First-principles data

* ZrHfGe2Sb2 (Imma): PBEsol energy of formation -0.62 eV per atom
* Tl2GeS (I-42d): LDA (remark: without LO-TO splitting) top optical phonon 220 cm⁻¹